Simulation summary

[vdW-DF2] CrRhPt14 [P4/mmm], Zn substituting for Pt (site 5 of 5), 1 in 28: density of states within about 0.4 eV of the Fermi energy = 1.248 states/eV per atom, spin polarisation near the Fermi level = 13.91 %, net μ_spin per cell = 3.959 Bohr magnetons, maximum local spin moment = 2.342 Bohr magnetons
[r²SCAN+D3(BJ)] orthorhombic magnesium vanadium oxide MgV2O4 [Imma], S_O defect (next to 2 Mg and 2 V), 1 in every 16 substituted: density of states within about 0.4 eV of the Fermi energy = 0.238 states/eV per atom, spin polarisation near the Fermi level = 99.98 %, net μ_spin per cell = 16 Bohr magnetons, maximum local spin moment = 1.788 Bohr magnetons
[DFT-r2SCAN] Rh4Ni [I4/m], neutral Ni-on-Rh antisite, 30-atom cell, Rh-rich: formation enthalpy = 0.05 eV
[DFT-r2SCAN] triclinic La13Zn2 intermetallic [P-1], Au_Zn defect, 1 in every 4 substituted: a = 6.676 Å, b lattice parameter = 8.829 Å, cell parameter along the c axis = 9.634 Å, mean dopant–neighbour distance over the 8 closest atoms = 3.247 Å, volumetric strain based on volume per atom = -0.036 %